Computed values

Compound, Space group, Case, Method, Result
CaMgGa2, "Fm-3m, cubic", -, HSE06, calculated ε(lowest unoccupied) − ε(highest occupied) 0.000 eV
Ir3Zn, "P-6m2, hexagonal", -, MACE-MPA-0 (machine-learned potential), G_Hill 109.9 GPa; Hill-averaged Young's modulus 293.1 GPa; elastic stiffness c11 488.5 GPa; elastic stiffness c12 208.6 GPa; elastic stiffness c13 200.3 GPa; elastic stiffness c33 446.5 GPa
D88 Zr5Si3, -, -, OFR2, mean density of states in a window of roughly ±0.4 eV centred on EF 0.523 states/eV per atom
CaYPt2, "Fm-3m, cubic", "(110) surface, 12.1 Å thick film", r²SCAN, surface formation energy 1.02 J/m^2